[HSE06+SOC] monoclinic HfTi2Ni4As4 (Pm), holes: Seebeck coefficient at 900 K (doping 1e+18 per cm³) = 2 μV/K, Seebeck coefficient at 900 K (doping 1e+19 per cm³) = 2 μV/K, Seebeck coefficient at 900 K (doping 1e+20 per cm³) = 7 μV/K, Seebeck coefficient at 900 K (doping 1e+21 per cm³) = 33 μV/K
[r²SCAN+SOC] BaCu2O4 (I41/a), holes (remark: The undoped crystal's own electrons and holes change the coefficient by 10 μV/K or more up to 10¹⁸ per cm³ at 600 K and up to 10²⁰ at 900 K, and the second set's often at heavier doping and lower temperature too. Those values hang on the gap, and on giving electrons and holes the same relaxation time. r2SCAN usually makes a gap too narrow. HSE06 gives these bands a gap of 2.22 eV; The holes are so heavy that they may hop rather than move in bands, which the calculation assumes): Seebeck coefficient at 900 K (doping 1e+18 per cm³) = 132 μV/K, Seebeck coefficient at 900 K (doping 1e+19 per cm³) = 332 μV/K, Seebeck coefficient at 900 K (doping 1e+20 per cm³) = 510 μV/K, Seebeck coefficient at 900 K (doping 1e+21 per cm³) = 326 μV/K
[HSE06+SOC] tetragonal Ag2GaBS4 (I-4), holes: Seebeck coefficient at 900 K (doping 1e+18 per cm³) = 786 μV/K, Seebeck coefficient at 900 K (doping 1e+19 per cm³) = 588 μV/K, Seebeck coefficient at 900 K (doping 1e+20 per cm³) = 390 μV/K, Seebeck coefficient at 900 K (doping 1e+21 per cm³) = 200 μV/K
[r²SCAN+SOC] monoclinic BYF (BaY2F8) (C2/m), holes (remark: The holes are so heavy that they may hop rather than move in bands, which the calculation assumes): Seebeck coefficient at 900 K (doping 1e+18 per cm³) = 856 μV/K, Seebeck coefficient at 900 K (doping 1e+19 per cm³) = 658 μV/K, Seebeck coefficient at 900 K (doping 1e+20 per cm³) = 459 μV/K, Seebeck coefficient at 900 K (doping 1e+21 per cm³) = 262 μV/K